DFT results

compound  space group  case  theory  remark  WF [eV]
Zr2AlSi2  No. 15  (010) surface, 7.8 Å film  rMS-RPBEl  doubtful: the k-mesh, or the interpolation on it, may be too coarse  3.62
BaZn2Sb2  -  thin (100)-oriented layer, about 13 Å thick (on the ordered crystal's own axes), with Hg for the outermost Zn  DFT-PBEsol  -  4.16
PtPd3Ag2  -  thin (001)-oriented layer, about 8 Å thick (on the ordered crystal's own axes), with Cu for the outermost Ag  DFT-HSE06  -  4.96
Sc2InS  No. 160  (11-20) surface, 8.8 Å film  rev-vdW-DF2  -  3.26